First-principles data

crystal & symmetry & system & experiment & functional & remark & result \\
\hline
LuAsSb & P4/nmm, No. 129 & - & - & r²SCAN & without LO-TO splitting & top optical phonon 152 cm⁻¹ \\
VFeAs2 & Pmc21 & spins up-up-down-down & - & HSE & - & calculated band gap 0.00 eV \\
PtB (platinum monoboride) & Cmcm, No. 63 & same cell size and shape as NiB & - & HSE & - & calculated band gap 0.00 eV \\
ordered In$_{0.125}$Ga$_{0.875}$Se$_{0.625}$S$_{0.375}$ & P3m1, No. 156 & - & - & HSE06+D3 & - & volume 24.5 Å³ per atom \\
MnFe$_4$Ni$_3$ & C2, No. 5 & - & - & MEAM (force field) & without LO-TO splitting & top optical phonon 265 cm⁻¹ \\
Ir$_7$Ni$_3$ & C2/m, No. 12 & +2.25% biaxial strain parallel to (001) & - & GGA-PBEsol & - & density of states within about 0.2 eV of the Fermi level 1.598 states/eV per atom; spin polarisation near the Fermi level 1.95 %; largest spin moment on one atom 0.302 μB; energy relative to the unstrained cell 22.63 meV/atom; mean in-plane stress, positive in tension 12.15 GPa \\
Mn & P63/mmc & - & - & MS0 & - & density of states within about 0.2 eV of the Fermi level 1.089 states/eV per atom; mean Fermi velocity 3.189 10⁵ m/s \\
Ag8Cu & C2/m & +4.5% biaxial strain in the (100) plane & - & r²SCAN & - & calculated band gap 0.00 eV \\
Zr$_4$Nb$_5$ & P$\bar{3}$m1, No. 164 & same cell size and shape as Ta$_4$Nb$_5$ & - & r²SCAN & - & mean distance to the nearest neighbour 2.788 Å; mean distance from the Zr site to its 8 nearest neighbours 2.879 Å \\
Sc$_4$Ir$_3$ & R$\bar{3}$m, No. 166 & - & - & PET-OMat-S (machine-learned potential) & - & bulk modulus 127 GPa \\
BaCo$_2$Ge & P6$_3$/mmc, No. 194 & P = 1.5 GPa & - & PBEsol+SOC & doubtful & net moment 0.36 μB per atom \\
Nb3Pd4Si4 & Immm & - & - & r²SCAN & - & energy of formation -0.58 eV per atom \\
Hg$_7$S$_2$Se$_2$Te$_3$ & R3m, No. 160 & - & - & GGA-PBEsol & - & energy of formation -0.14 eV per atom \\
VPd6Au2 & C2/m & +4.5% shear strain between [001] and [010] & - & PET-OMat-S (machine-learned potential) & - & energy relative to the unstrained cell 7.956 meV/atom; shear stress 3.645 GPa \\
LaAu$_4$Sn & F$\bar{4}$3m, No. 216 & - & - & revTPSS & - & energy of formation -0.48 eV per atom \\
Cu$_2$Cd$_3$Sn & Cmmm, No. 65 & - & - & GGA-PBEsol & - & density of states within about 0.2 eV of the Fermi level 0.338 states/eV per atom \\
Cr$_2$B (dichromium boride) & I4/mcm, No. 140 & -1% axial strain in the [001] direction & unstrained Cr2B (tetragonal, I4/mcm): band gap 0 eV (metallic, no gap) & r²SCAN & - & calculated band gap 0.00 eV \\
cubic nickel diphosphide & Pa$\bar{3}$, No. 205 & - & NiP2 (C2/c): formation enthalpy -0.447 eV/atom (298 K) & WC & doubtful: it includes the strain energy of another functional's geometry & energy of formation -0.48 eV per atom \\
RbLi2YCl6 & R-3 & - & - & SevenNet-l3i5 (machine-learned potential) & - & elastic constant C44 4.74 GPa; Poisson's ratio (Hill average) 0.286; longitudinal speed of sound in a polycrystal 3.267 km/s; transverse speed of sound in a polycrystal 1.788 km/s; elastic Debye temperature 190.5 K \\
PbZrSe$_3$ & Pm$\bar{3}$m, No. 221 & - & - & LDA & - & energy of formation -0.64 eV per atom \\
W3TaS8 & P-6m2 & - & - & rev-vdW-DF2 & - & density 7.481 g/cm³; mean distance to the nearest neighbour 2.430 Å; lattice constant a 3.207 Å; lattice constant c 24.64 Å; mean distance from the Ta site to its 6 nearest neighbours 2.451 Å \\
Ca$_4$HfPtO$_8$ & P2/m, No. 10 & -3% biaxial strain parallel to (010) & - & GGA-PBEsol & - & volume 12.1 Å³ per atom \\
ordered Cs$_{0.5}$Rb$_{1.5}$PbSb$_2$ & Amm2, No. 38 & - & - & r²SCAN & - & volume 44.4 Å³ per atom \\
Mg$_3$Cd$_2$ZnTe$_6$ & P$\bar{4}$m2, No. 115 & +1% axial strain in the [001] direction & - & HSE & - & calculated smallest direct gap 2.317 eV; energy relative to the unstrained cell 0.243 meV/atom; uniaxial stress, positive in tension 0.268 GPa \\
LaNi$_2$C$_4$ & I4$_1$/amd, No. 141 & - & - & HSE & - & volume 11.2 Å³ per atom \\
AgIrCu$_2$Al$_2$ & Fmm2, No. 42 & - & - & GGA-PBEsol & without LO-TO splitting & top optical phonon 384 cm⁻¹ \\
FePtNi$_{14}$ & Amm2, No. 38 & -1.5% biaxial strain parallel to (100) & - & EAM (force field) & - & volume 10.8 Å³ per atom \\
Fe$_3$Co$_6$Ni$_2$Pd$_4$ & P1, No. 1 & - & - & HSE & doubtful: it includes the strain energy of another functional's geometry & energy relative to the Cm order with 67% unlike pairs -7.679 meV/atom \\
Mn3Fe6Ni4Pd2 & P-1 & - & - & r²SCAN & - & density of states within about 0.4 eV of the Fermi level 0.688 states/eV per atom; spin polarisation near the Fermi level -53.60 %; largest spin moment on one atom 3.475 μB \\
Fe$_3$Pd$_4$ & C2/m, No. 12 & - & - & r²SCAN & - & energy of formation -0.11 eV per atom \\
Nb$_2$AlN & P6$_3$/mmc, No. 194 & -2.4% biaxial strain parallel to (10$\bar{1}$0) & - & r²SCAN & - & lattice constant c 14.10 Å; density 6.931 g/cm³; mean distance to the nearest neighbour 2.329 Å; shortest distance from N to its first shell of neighbours 2.179 Å; longest distance from N to its first shell of neighbours 2.190 Å; strain normal to the (10-10) plane 2.293 % \\
ordered ZnS$_{0.25}$Se$_{0.5}$Te$_{0.25}$ & R3m, No. 160 & - & - & r²SCAN & - & calculated band gap 0.90 eV \\